Computed values

We ran LDA on ytterbium-doped wurtzite AlN (33.3% of cation sites) (stress-free, one quasi-random Al32Yb16N48 cell, uniform polarization reversal through the layered hexagonal structure) (remark: not checked against measurements) and found that its ferroelectric switching energy barrier is 140.1 meV per formula unit, its ΔE between final and initial polarization states, E_final − E_initial, with dopants kept on their original sites is 1.8 meV per formula unit and its c-axis spontaneous polarization, half the polarization change on switching is 107.8 μC/cm2.
We ran r2SCAN+rVV10 on polar orthorhombic (Pca21) HfO2 with La on 12.5% of the cation sites and Ta on 12.5% of the cation sites (stress-free, one quasi-random Hf24La4Ta4O64 cell, uniform polarization reversal with oxygen crossing the cation planes, through Pbcm) (remark: not checked against measurements; the polar phase is strongly distorted) and found that its ferroelectric switching energy barrier is 136.5 meV per formula unit, its ΔE between final and initial polarization states, E_final − E_initial, with dopants kept on their original sites is 2.1 meV per formula unit and its c-axis spontaneous polarization, half the polarization change on switching is 77.2 μC/cm2.
We ran LDA on HfO₂:(Y,Nb) in the polar Pca2₁ phase, on 3.12% and 3.12% of cation sites respectively (stress-free, one quasi-random Hf30YNbO64 cell, lowest unconstrained path found for polarization reversal in 32 formula units) (remark: not checked against measurements) and found that its ferroelectric switching energy barrier is 57.0 meV per formula unit.
We ran HSE06 on r2SCAN+rVV10 geometries on ZrO₂:(In,Ta) in the polar Pca2₁ phase, on 3.12% and 3.12% of cation sites respectively (stress-free, one quasi-random Zr30InTaO64 cell, lowest unconstrained path found for polarization reversal in 32 formula units) (remark: not checked against measurements) and found that its ferroelectric switching energy barrier is 37.3 meV per formula unit.
We ran LDA on polar Pca2₁ ZrO₂ containing Sc on 6.25% of cation sites together with compensating O-site vacancies on 1.56% of O sites ((111) film at -3% biaxial strain, one quasi-random Zr30Sc2O63 cell, uniform polarization reversal through the tetragonal structure) (remark: not checked against measurements) and found that its ferroelectric switching energy barrier is 12.5 meV per formula unit, its ΔE between final and initial polarization states, E_final − E_initial, with dopants kept on their original sites is -3.8 meV per formula unit and its c-axis spontaneous polarization, half the polarization change on switching is 53.6 μC/cm2.
We ran HSE06 on r2SCAN+rVV10 geometries on gallium-doped wurtzite Al₀.₇₅Sc₀.₂₅N (16.7% of cation sites) ((0001) film at -1% biaxial strain, one quasi-random Al28Sc12Ga8N48 cell, uniform polarization reversal through the layered hexagonal structure) (remark: not checked against measurements) and found that its ferroelectric switching energy barrier is 403.3 meV per formula unit.
When ZrO₂:Ce (Pca2₁, Ce on 6.25% of cation sites) ((111) film at -1% biaxial strain, one quasi-random Zr30Ce2O64 cell, lowest unconstrained path found for polarization reversal in 32 formula units) is calculated with LDA (remark: not checked against measurements), the ferroelectric switching energy barrier is 20.5 meV per formula unit.
We ran HSE06 on r2SCAN+rVV10 geometries on w-AlN:In with In at 16.7% of cation sites, located in every other (0001) cation plane (stress-free, Al40In8N48 cell, lowest unconstrained path found for polarization reversal in 48 formula units) (remark: not checked against measurements) and found that its ferroelectric switching energy barrier is 91.5 meV per formula unit.